{"compound": "ordered Si0.125Ge0.875", "space_group": "P3m1", "system": "-1.5% strain applied along the [0001] axis", "method": "GGA-PBEsol", "mean transverse strain [%]": 0.260}